Simulation summary

PET-OMAD-S (machine-learned potential) run on In3Ga4AlSb8 (Pm, monoclinic) finished: VRH shear modulus G = 21.95 GPa, E_Hill = 56.59 GPa, Poisson's ratio (Voigt–Reuss–Hill average) = 0.289, calculated Vickers hardness (empirical relation) = 3.314 GPa, longitudinal sound speed in the polycrystalline material = 3.678 km s⁻¹, transverse wave speed c_T in a polycrystalline solid = 2.003 km s⁻¹
PBEsol+D3(BJ) run on CuZnHgBSe4 (I-4), +0.5% uniaxial strain along [100] finished: theoretical minimum direct band gap = 0.272 eV
r2SCAN+rVV10 run on Ta2Sn3SSe9 (P3m1) finished: formation energy per atom = -0.60 eV per atom
GGA-PBEsol run on FePt3Ni2 (P-1, triclinic), C2/m order finished: magnetization M = 0.89 Bohr magnetons per atom
r²SCAN run on 1T-VS2 (P-3m1, trigonal), at 1.5 GPa finished: electronic density of states near the Fermi level (within about 0.2 eV) = 0.709 states/eV per atom, average Fermi velocity = 3.218 10⁵ m/s
r²SCAN run on Ca2SnO4 (Pbam, orthorhombic), -1.5% biaxial strain in the (001) plane finished: strain-induced change in total energy = 5.437 meV per atom, direction-averaged in-plane stress σ_ip (positive for tension) = -4.150 GPa
TASK run on Ba2TlNbO6 (R-3, rhombohedral), +1.6% uniaxial strain along [0001], other dimensions held finished: electron effective mass m* = 0.32 m_e
HSE run on SrMoFeP2 (I-4m2, tetragonal), spins up-up-down finished: magnetization M = 0.18 Bohr magnetons per atom